With r2SCAN, we obtain for YCuSe2 (space group P1, #1) an electron DOS effective mass of 0.68 m_0, an electron effective density of states (Nc) at 300 K of 1.4e+19 cm⁻³, an E_CB2 − E_CB1 of 0.57 eV, a hole effective mass mh* of 0.63 m_0, a m*_DOS,h of 0.77 m_0 and a VB effective density of states at 300 K of 1.7e+19 cm⁻³.
Calculations on C13H13ClCuN2O3 (space group P-1) with r²SCAN+rVV10 yield an electron DOS effective mass of 20 m_0, an electron effective density of states (Nc) at 300 K of 2.2e+21 cm⁻³, an energy of the next same-spin conduction band above the lowest conduction band of 0.00 eV, an energy separation to the opposite-spin conduction band minimum of 0.52 eV, a m*_DOS,h of 14 m_0 and a VB effective density of states at 300 K of 1.3e+21 cm⁻³.
Calculations on K2AgTaS4 (space group Fddd, #70) with r²SCAN+rVV10 yield an electron DOS effective mass of 3.0 m_0, an electron effective density of states (Nc) at 300 K of 1.3e+20 cm⁻³, an E_CB2 − E_CB1 of 0.00 eV, a hole effective mass mh* of 1.5 m_0, a m*_DOS,h of 2.5 m_0 and a VB effective density of states at 300 K of 1e+20 cm⁻³.
Calculations on C7H11NO4 (space group P2_1, #4) with r²SCAN+rVV10 yield an electron DOS effective mass of 7.8 m_0, an electron effective density of states (Nc) at 300 K of 5.5e+20 cm⁻³, an E_CB2 − E_CB1 of 0.00 eV, a hole effective mass mh* of 3.9 m_0, a m*_DOS,h of 6.2 m_0 and a VB effective density of states at 300 K of 3.9e+20 cm⁻³.
With r²SCAN+rVV10, we obtain for Bi4SnTe7 (space group P-3m1, #164) an electron DOS effective mass of 0.27 m_0, an electron effective density of states (Nc) at 300 K of 3.5e+18 cm⁻³, an E_CB2 − E_CB1 of 0.11 eV, a hole effective mass mh* of 0.33 m_0, a m*_DOS,h of 0.50 m_0 and a VB effective density of states at 300 K of 9e+18 cm⁻³.
With r²SCAN+rVV10, we obtain for Rb2KLuBr6 (space group Fm-3m, #225) an electron DOS effective mass of 0.39 m_0, an electron effective density of states (Nc) at 300 K of 6.1e+18 cm⁻³, an E_CB2 − E_CB1 of 0.40 eV, a hole effective mass mh* of 2.2 m_0, a m*_DOS,h of 8.2 m_0 and a VB effective density of states at 300 K of 5.9e+20 cm⁻³.
Calculations on (N2H6)Cl2 (space group Pa-3, #205) with r²SCAN+rVV10 yield an electron DOS effective mass of 0.72 m_0, an electron effective density of states (Nc) at 300 K of 1.5e+19 cm⁻³, an E_CB2 − E_CB1 of 1.08 eV, a hole effective mass mh* of 3.0 m_0, a m*_DOS,h of 9.7 m_0 and a VB effective density of states at 300 K of 7.6e+20 cm⁻³.
Calculations on La3TiSe6 (space group Cmc2_1, #36) with r²SCAN+rVV10 yield an electron DOS effective mass of 4.1 m_0, an electron effective density of states (Nc) at 300 K of 2.1e+20 cm⁻³, an energy of the next same-spin conduction band above the lowest conduction band of 0.00 eV, an energy separation to the opposite-spin conduction band minimum of 0.25 eV, a hole effective mass mh* of 19 m_0 and a m*_DOS,h of 9.0 m_0.
Calculations on LaCu3Te3 (space group R-3, #148) with r²SCAN+rVV10 yield an electron DOS effective mass of 1.6 m_0, an electron effective density of states (Nc) at 300 K of 4.9e+19 cm⁻³, an E_CB2 − E_CB1 of 0.24 eV, a hole effective mass mh* of 0.44 m_0, a m*_DOS,h of 0.83 m_0 and a VB effective density of states at 300 K of 1.9e+19 cm⁻³.
Calculations on C6H5O2N (space group P-1, #2) with r²SCAN+rVV10 yield an electron DOS effective mass of 7.2 m_0, an electron effective density of states (Nc) at 300 K of 4.9e+20 cm⁻³, an E_CB2 − E_CB1 of 0.06 eV, a hole effective mass mh* of 4.2 m_0, a m*_DOS,h of 7.7 m_0 and a VB effective density of states at 300 K of 5.4e+20 cm⁻³.
Calculations on AcB3O6 (space group Ibam) with r2SCAN yield an electron DOS effective mass of 0.57 m_0, an electron effective density of states (Nc) at 300 K of 1.1e+19 cm⁻³, an E_CB2 − E_CB1 of 1.00 eV, a hole effective mass mh* of 2.3 m_0, a m*_DOS,h of 6.4 m_0 and a VB effective density of states at 300 K of 4.1e+20 cm⁻³.
With r²SCAN+rVV10, we obtain for C5H6N4O (space group P2_1/c, #14) an electron DOS effective mass of 4.0 m_0, an electron effective density of states (Nc) at 300 K of 2e+20 cm⁻³, an E_CB2 − E_CB1 of 0.00 eV, a hole effective mass mh* of 9.5 m_0, a m*_DOS,h of 13 m_0 and a VB effective density of states at 300 K of 1.1e+21 cm⁻³.
With r²SCAN+U, we obtain for Co(SO4)2 (space group P1, #1) an electron DOS effective mass of 10 m_0, an electron effective density of states (Nc) at 300 K of 8e+20 cm⁻³, an energy of the next same-spin conduction band above the lowest conduction band of 0.17 eV, an energy separation to the opposite-spin conduction band minimum of 0.79 eV, a hole effective mass mh* of 18 m_0 and a m*_DOS,h of 9.3 m_0.
Calculations on ZnB3O4(OH)3 (space group P2_1/c, #14) with r2SCAN yield an electron DOS effective mass of 0.57 m_0, an electron effective density of states (Nc) at 300 K of 1.1e+19 cm⁻³, an E_CB2 − E_CB1 of 1.33 eV, a hole effective mass mh* of 8.0 m_0, a m*_DOS,h of 8.2 m_0 and a VB effective density of states at 300 K of 5.9e+20 cm⁻³.
With r2SCAN, we obtain for Dy2Sn2O7 (space group Fd-3m) an electron DOS effective mass of 0.35 m_0, an electron effective density of states (Nc) at 300 K of 5.3e+18 cm⁻³, an E_CB2 − E_CB1 of 1.68 eV, a hole effective mass mh* of 1.9 m_0, a m*_DOS,h of 4.4 m_0 and a VB effective density of states at 300 K of 2.4e+20 cm⁻³.
Calculations on CuHg2NiF8 (space group P-1, #2) with r²SCAN+U yield an electron DOS effective mass of 0.56 m_0, an electron effective density of states (Nc) at 300 K of 1.1e+19 cm⁻³, an energy of the next same-spin conduction band above the lowest conduction band of 0.32 eV, a hole effective mass mh* of 8.2 m_0, a m*_DOS,h of 6.7 m_0 and a VB effective density of states at 300 K of 4.4e+20 cm⁻³.
With r2SCAN, we obtain for AgNp4O12 (space group P-1, #2) an electron DOS effective mass of 3.0 m_0, an electron effective density of states (Nc) at 300 K of 1.3e+20 cm⁻³, an energy of the next same-spin conduction band above the lowest conduction band of 0.03 eV, an energy separation to the opposite-spin conduction band minimum of 0.04 eV, a hole effective mass mh* of 18 m_0 and a m*_DOS,h of 9.5 m_0.
Calculations on AgCdF6 (space group P-1, #2) with r2SCAN yield an electron DOS effective mass of 9.1 m_0, an electron effective density of states (Nc) at 300 K of 6.9e+20 cm⁻³, an energy of the next same-spin conduction band above the lowest conduction band of 0.20 eV, a hole effective mass mh* of 4.5 m_0, a m*_DOS,h of 4.2 m_0 and a VB effective density of states at 300 K of 2.1e+20 cm⁻³.
Calculations on NaCuScCl6 (space group C2, #5) with r2SCAN yield an electron DOS effective mass of 18 m_0, an electron effective density of states (Nc) at 300 K of 1.9e+21 cm⁻³, an energy of the next same-spin conduction band above the lowest conduction band of 2.58 eV, a hole effective mass mh* of 5.1 m_0, a m*_DOS,h of 10 m_0 and a VB effective density of states at 300 K of 8.4e+20 cm⁻³.
With r²SCAN+rVV10, we obtain for C4H20MnN4Te2 (space group C2/c) an electron DOS effective mass of 6.8 m_0, an electron effective density of states (Nc) at 300 K of 4.5e+20 cm⁻³, an energy of the next same-spin conduction band above the lowest conduction band of 0.00 eV, a hole effective mass mh* of 6.1 m_0, a m*_DOS,h of 4.9 m_0 and a VB effective density of states at 300 K of 2.7e+20 cm⁻³.
Calculations on Cs2BaThSe4 (space group P2/m) with r²SCAN+rVV10 yield an electron DOS effective mass of 0.76 m_0, an electron effective density of states (Nc) at 300 K of 1.7e+19 cm⁻³, an E_CB2 − E_CB1 of 0.88 eV, a hole effective mass mh* of 1.0 m_0, a m*_DOS,h of 1.5 m_0 and a VB effective density of states at 300 K of 4.8e+19 cm⁻³.
With r²SCAN+U+rVV10, we obtain for RbLiCo2Br8 (space group P-1) an electron DOS effective mass of 12 m_0, an electron effective density of states (Nc) at 300 K of 1.1e+21 cm⁻³, an energy of the next same-spin conduction band above the lowest conduction band of 0.01 eV, a hole effective mass mh* of 5.0 m_0, a m*_DOS,h of 7.7 m_0 and a VB effective density of states at 300 K of 5.4e+20 cm⁻³.
With r²SCAN+rVV10, we obtain for AlBr2Cl (space group Amm2, #38) an electron DOS effective mass of 0.65 m_0, an electron effective density of states (Nc) at 300 K of 1.3e+19 cm⁻³, an E_CB2 − E_CB1 of 1.24 eV, a hole effective mass mh* of 2.1 m_0, a m*_DOS,h of 3.3 m_0 and a VB effective density of states at 300 K of 1.5e+20 cm⁻³.
Calculations on Ag3F4 (space group I-42d, #122) with r2SCAN yield an electron DOS effective mass of 6.3 m_0, an electron effective density of states (Nc) at 300 K of 4e+20 cm⁻³, an energy of the next same-spin conduction band above the lowest conduction band of 0.05 eV, an energy separation to the opposite-spin conduction band minimum of 0.95 eV, a hole effective mass mh* of 3.0 m_0 and a m*_DOS,h of 2.4 m_0.
With r2SCAN, we obtain for AgHg2BS4 (space group Pmn2_1, #31) an electron DOS effective mass of 0.15 m_0, an electron effective density of states (Nc) at 300 K of 1.4e+18 cm⁻³, an E_CB2 − E_CB1 of 0.76 eV, a hole effective mass mh* of 1.2 m_0, a m*_DOS,h of 1.9 m_0 and a VB effective density of states at 300 K of 6.4e+19 cm⁻³.
Calculations on KSrAsO4·8H2O (space group I4_1md, #109) with r2SCAN yield an electron DOS effective mass of 0.55 m_0, an electron effective density of states (Nc) at 300 K of 1e+19 cm⁻³, an E_CB2 − E_CB1 of 0.93 eV, a hole effective mass mh* of 22 m_0, a m*_DOS,h of 13 m_0 and a VB effective density of states at 300 K of 1.2e+21 cm⁻³.
With r²SCAN+U, we obtain for Na4Mn2O5 (space group Fddd, #70) an electron DOS effective mass of 6.5 m_0, an electron effective density of states (Nc) at 300 K of 4.1e+20 cm⁻³, an energy of the next same-spin conduction band above the lowest conduction band of 0.00 eV, a hole effective mass mh* of 7.9 m_0, a m*_DOS,h of 16 m_0 and a VB effective density of states at 300 K of 1.6e+21 cm⁻³.
With r2SCAN, we obtain for NaTlTeF6 (space group P-31c, #163) an electron DOS effective mass of 5.6 m_0, an electron effective density of states (Nc) at 300 K of 3.3e+20 cm⁻³, an E_CB2 − E_CB1 of 0.00 eV, a hole effective mass mh* of 1.4 m_0, a m*_DOS,h of 1.4 m_0 and a VB effective density of states at 300 K of 4.1e+19 cm⁻³.
With r²SCAN+rVV10, we obtain for C7H4O3S (space group P2_1/c, #14) an electron DOS effective mass of 6.7 m_0, an electron effective density of states (Nc) at 300 K of 4.4e+20 cm⁻³, an E_CB2 − E_CB1 of 0.00 eV, a hole effective mass mh* of 3.4 m_0, a m*_DOS,h of 11 m_0 and a VB effective density of states at 300 K of 9.1e+20 cm⁻³.
Calculations on CuPdP2O7 (space group C2/c, #15) with r2SCAN yield an electron DOS effective mass of 1.9 m_0, an electron effective density of states (Nc) at 300 K of 6.8e+19 cm⁻³, an energy of the next same-spin conduction band above the lowest conduction band of 0.00 eV, an energy separation to the opposite-spin conduction band minimum of 0.80 eV, a hole effective mass mh* of 5.1 m_0 and a m*_DOS,h of 4.0 m_0.
With r²SCAN+rVV10, we obtain for elpasolite Cs2LiYBr6 an electron DOS effective mass of 3.7 m_0, an electron effective density of states (Nc) at 300 K of 1.8e+20 cm⁻³, an E_CB2 − E_CB1 of 0.00 eV, a hole effective mass mh* of 1.6 m_0, a m*_DOS,h of 6.3 m_0 and a VB effective density of states at 300 K of 4e+20 cm⁻³.
With r2SCAN, we obtain for Sr2YNpO6 (space group P2_1/c, #14) an electron DOS effective mass of 14 m_0, an electron effective density of states (Nc) at 300 K of 1.3e+21 cm⁻³, an energy of the next same-spin conduction band above the lowest conduction band of 0.00 eV, a hole effective mass mh* of 11 m_0, a m*_DOS,h of 8.1 m_0 and a VB effective density of states at 300 K of 5.8e+20 cm⁻³.